LaSc2BiO6 in R32 was studied in SevenNet-0 (machine-learned potential) (remark: without LO-TO splitting), where its highest phonon wavenumber at q = 0 (without LO–TO splitting) equals 647 1/cm.

Within DFT (LDA), ordered MoSe0.75S1.25 in Cm (remark: doubtful) is found to have an electron effective mass m* of 0.64 m_0.

wurtzite HgTe in P63mc (on the lattice of CdTe) was studied in SevenNet-l3i5 (machine-learned potential), where its Voigt–Reuss–Hill shear modulus equals 10.88 GPa, its Young's modulus (Voigt–Reuss–Hill average) equals 29.67 GPa, its elastic constant C11 equals 49.76 GPa, its elastic constant C12 equals 31.75 GPa, its elastic constant C13 equals 24.63 GPa and its elastic constant C33 equals 64.17 GPa. As measured, unstrained HgTe (F-43m) has a shear modulus of 14.6 GPa (290 K, Hill average from single-crystal stiffnesses) and a Young's modulus of 39.4 GPa (290 K, Hill average from single-crystal stiffnesses).

Fe2CoNi in P4/mmm (-2.25% [100] uniaxial strain) was studied in DFT-PBEsol, where its density of states at the Fermi level equals 1.186 states/eV per atom, its avg. Fermi velocity v_F equals 2.924 10⁵ m/s, its electron spin polarization in an energy window around E_F equals -27.34 %, its maximum atom-resolved spin moment equals 2.444 μ_B, its ΔE vs. the undeformed cell equals 1.568 meV atom⁻¹ and its longitudinal stress in uniaxial tension (+) or compression (−) equals -1.238 GPa.